Calculated properties

r2SCAN on HSE06 geometries run on wurtzite GaN, Be(Ga)–P(N) center, charge 0, spin 1/2, about Cs symmetry, nucleus: Ga with 4 N at 1.97 to 1.98 Å, 3.14 Å from the atom with the most spin (remark: the isotropic part lacks core polarization; in a test radical the isotropic part was over 25% off the all-electron value) finished: isotropic hyperfine parameter a(⁶⁹Ga) = -15.6 MHz, ⁶⁹Ga anisotropic hyperfine parameter b (A∥ = a + 2b) = 1.08 MHz